Simulation summary

We ran LAK on r2SCAN geometries on an In atom (bonded to 5 O and 1 H; to 6 O without the defect; 2.06 Å from the defect) at an O vacancy holding one H (charge +1; as H on metal; the missing O was bonded to 2 In and 1 Zn; nearest metals Zn at 1.8 Å, In at 2.1 Å, In at 2.1 Å, Ga at 3.3 Å and Zn at 3.5 Å) in melt-quenched amorphous InGaZnO4 (quench rate 3 K/ps) (remark: such values missed their lab check, which had only other elements; a learned potential made the glass; the sign means little, as η is near 1) and found that its quadrupole coupling constant C_Q of ¹¹⁵In is 70 MHz.